Formula	Symmetry	System	Functional	Remark	Result
Ni<sub>2</sub>Co<sub>3</sub>	No. 166	-	DFT-PBEsol	-	average volume per atom 10 Å3/atom
(11-20)-oriented In<sub>2</sub>VZr<sub>3</sub>C<sub>2</sub> surface	No. 156	t<sub>film</sub> = 8.1 Å	DFT-PBEsol	-	WF 3.3 eV
(11-20)-oriented CuCs<sub>5</sub>Sb<sub>2</sub> surface	No. 166	t<sub>film</sub> = 9.5 Å	DFT-PBEsol	-	ionisation energy 2.2 eV
Ir<sub>5</sub>MnMg<sub>2</sub>B<sub>2</sub>	No. 127	neutral B on the Mn site (BMn), relative to the pure elements, supercell of 40 atoms	hybrid DFT (HSE06)	not the ground state; doubtful: it includes the strain energy of another functional's geometry	defect formation enthalpy ΔH<sub>f</sub> 0.4 eV